Compound & Space group & System & Functional & Remark & E_f [eV] \\
\hline
SnGe5Se3Te3 & Cm & neutral Sn interstitial, 36-atom cell, from the pure elements & PET-OMAD-S (machine-learned potential) & doubtful: a label or description may not fit the structure that was computed & 1.48 \\
GaOZr₃ & Cmcm, orthorhombic & neutral zirconium vacancy defect (v_Zr) (14-fold site), vs. pure elements, 30 atoms/cell & r²SCAN+D3(BJ)+SOC & - & 2.75 \\
La2Ni2Sn & P4/mbm & neutral La vacancy, 30-atom cell, from the pure elements & DFT-PBEsol & - & 3.51 \\
WV2IrO8 & Imm2 & neutral O vacancy (site 2 of 4), 36-atom cell, from the pure elements & DFT-HSE06 & doubtful: it includes the strain energy of another functional's geometry & 4.30 \\
Al₃CoCu₂Sc₂Zr & Amm2, orthorhombic & neutral zirconium vacancy defect (v_Zr), vs. pure elements, 36 atoms/cell & r²SCAN+rVV10 & doubtful: it includes the strain energy of another functional's geometry & 3.74 \\
CaPb₄S₅ & I4/m, tetragonal & neutral lead vacancy defect (v_Pb), vs. pure elements, 30 atoms/cell & DFT (LDA) & - & 2.45 \\
ordered PbS₀.₇₅Se₀.₂₅ & Fmm2, orthorhombic & neutral selenium vacancy defect (v_Se), vs. pure elements, 32 atoms/cell & DFT-HSE06 & doubtful: it includes the strain energy of another functional's geometry & 2.36 \\
As₃Ga₆PSb₂ & C222, orthorhombic & neutral oxygen interstitial (Oᵢ), vs. pure elements, 24 atoms/cell & MACE-MPA-0 (machine-learned potential) & - & -1.66 \\
CsRbMgSn & Amm2 & neutral Mg-on-Sn antisite (site 1 of 2), 32-atom cell, from the pure elements & DFT-HSE06 & - & 1.93 \\
HfN₃Sc₂ & P3̄m1, trigonal & neutral hafnium vacancy defect (v_Hf), vs. pure elements, 24 atoms/cell & DFT-HSE06 & doubtful: it includes the strain energy of another functional's geometry & 4.92 \\
P₂Ru₂Sc & I4/mmm, tetragonal & neutral ruthenium vacancy defect (v_Ru), vs. pure elements, 25 atoms/cell & OFR2 & doubtful: it includes the strain energy of another functional's geometry & 1.37 \\
MnPd₂Pt & P4/mmm, tetragonal & neutral platinum-on-manganese antisite (Pt_Mn), vs. pure elements, 32 atoms/cell & DFT-r2SCAN & doubtful: it includes the strain energy of another functional's geometry & 1.62 \\
Ga₃Ir₄Mn & I4/mmm, tetragonal & neutral gallium-on-manganese antisite (Ga_Mn), vs. pure elements, 32 atoms/cell & PET-OMat-S (machine-learned potential) & - & -0.05 \\
ordered Ga₀.₇₅Al₀.₂₅As₀.₂₅Sb₀.₇₅ & P1, triclinic & neutral antimony vacancy defect (v_Sb) (site 2 of 3), vs. pure elements, 32 atoms/cell & DFT (LDA) & doubtful: it includes the strain energy of another functional's geometry & 3.24 \\
MoNb₃W₄ & P4/mmm, tetragonal & neutral tungsten-on-niobium antisite (W_Nb) (site 1 of 2), vs. pure elements, 32 atoms/cell & DFT-HSE06 & doubtful: it includes the strain energy of another functional's geometry & -0.07 \\
AuRh₃Y₂ & R3̄m, rhombohedral & neutral yttrium vacancy defect (v_Y), vs. pure elements, 24 atoms/cell & DFT-HSE06 & doubtful: it includes the strain energy of another functional's geometry & 1.96 \\